{"formula": "LT-TiPtGe", "case": "Al dopant on a Ge site (Al_Ge), optimal growth conditions for forming the defect", "xc": "r2SCAN with HSE06 band edges", "formation energy with Fermi level at valence band top (charge 0) [eV]": 0.54, "formation energy with Fermi level at valence band top (charge -1) [eV]": 0.58}
{"formula": "monoclinic RbTaO3", "case": "vanadium dopant on a Ta site, Wyck. 4i, x/a = 0.26, y/b = 0, z/c = 0.7", "xc": "r2SCAN with HSE06 band edges", "remark": "further charges may be stable", "emission width at 300 K (hole capture at charge -1) [eV]": 0.70}
{"formula": "zincblende GaAs", "sg": "F-43m, no. 216", "case": "B–O defect pair (B_Ga–O_As)", "xc": "HSE06", "transition level above valence band (+1/-1) [eV]": 0.69, "transition level below conduction band (+1/-1) [eV]": 0.66}
{"formula": "In0.933B0.067N", "sg": "P6_3mc, no. 186", "case": "randomly substituted solid solution", "xc": "r2SCAN", "formation energy [eV/atom]": -0.09}
{"formula": "MgHgTe2", "sg": "R3m", "case": "(11-20) surface, ending in MgHgTe2 over MgHgTe2", "xc": "r2SCAN+rVV10", "outer atoms move out from slab middle (Mg) [Å]": -0.59, "outer atoms move out from slab middle (Hg) [Å]": -0.61}
{"formula": "Co3 Cu2 Ho1", "sg": "P6/mmm, no. 191", "case": "(10-11) facet, terminated by half a plane of Co, with half a plane of Cu and HoCo2 beneath and, on the other side, terminated by half a plane of Cu, with half a plane of Co and Cu beneath", "xc": "r2SCAN", "mean surface energy [J/m²]": 2.00, "mean tensile surface stress averaged over directions [N/m]": 0.9}
{"formula": "Li1 Mo1 O4 Rb1", "sg": "Cc, no. 9", "case": "vacancy on the Rb sublattice (V_Rb)", "xc": "r2SCAN with HSE06 band edges", "remark": "further charges may be stable", "zero phonon line (electron capture at charge 0) [eV]": 4.63, "relaxation energy (electron capture at charge 0) [eV]": 0.94, "mean phonon energy (electron capture at charge 0) [meV]": 77, "classical barrier to nonradiative capture (electron capture at charge 0) [eV]": 3.62, "emission peak if radiative (electron capture at charge 0) [eV]": 3.69, "emission width at 300 K (electron capture at charge 0) [eV]": 0.67}
{"formula": "Ag2 Cd1 O4", "sg": "I4_1/a, no. 88", "case": "small electron polaron", "xc": "r2SCAN", "remark": "no self-trapped carrier was found", "trapping energy [eV]": 0.00}
{"formula": "P2 Se6 Sn2", "sg": "P2_1/c, no. 14", "case": "Cl dopant on a Se site (Cl_Se), 4e site at (0.1, 0.19, 0.94), most favorable growth conditions for the defect", "xc": "r2SCAN+rVV10 with HSE06 band edges", "remark": "further charges may be stable", "formation energy with Fermi level in mid gap [eV]": 0.71}
{"formula": "rutile TaO2", "sg": "P4_2/mnm, no. 136", "case": "(1 0 0) facet, O-terminated, with Ta beneath", "xc": "r2SCAN", "surface energy [J/m2]": 1.58}
{"formula": "4H-SiC", "sg": "P6_3mc, no. 186", "case": "interstitial Ru atom (Ru_i), optimal growth conditions for forming the defect", "xc": "r2SCAN with HSE06 band edges", "formation energy with Fermi level at valence band top (charge +2) [eV]": 4.96, "formation energy with Fermi level at valence band top (charge +1) [eV]": 7.16, "formation energy with Fermi level at valence band top (charge 0) [eV]": 9.38, "formation energy with Fermi level at valence band top (charge -1) [eV]": 11.62, "formation energy with Fermi level at valence band top (charge -2) [eV]": 14.21}
{"formula": "CaCl2", "sg": "P42/mnm", "case": "(110) surface, ending in Cl over Ca2Cl2, from the bulk band edges", "xc": "r2SCAN+rVV10", "ionization energy [eV]": 8.26}
{"formula": "bixbyite Y2O3", "case": "oxygen–yttrium divacancy (V_O–V_Y)", "xc": "PBE0", "binding energy (positive if they attract) (v_O(+2) + v_Y(-3) → v_O–v_Y(-1)) [eV]": 2.84, "binding energy (positive if they attract) (v_O(+1) + v_Y(-3) → v_O–v_Y(-2)) [eV]": 1.53, "binding energy (positive if they attract) (v_O(0) + v_Y(-3) → v_O–v_Y(-3)) [eV]": 0.29}
{"formula": "VFeO3", "sg": "R-3c, no. 167", "case": "randomly substituted solid solution", "xc": "r2SCAN+U", "volume [Å³/atom]": 10.2}
{"formula": "Cu2CdSnTe3S", "sg": "Cm", "case": "(11-1) surface, ending in Cu over Te, from the bulk band edges", "xc": "HSE06", "electron affinity [eV]": 4.92}
{"formula": "In1 Mo1 O4", "sg": "Cmmm, no. 65", "case": "(1 0 0) facet, O-terminated, with InMoO2 beneath", "xc": "r2SCAN+U", "empty surface states below conduction bottom [eV]": 0.86, "tensile surface stress averaged over directions [N/m]": 1.2}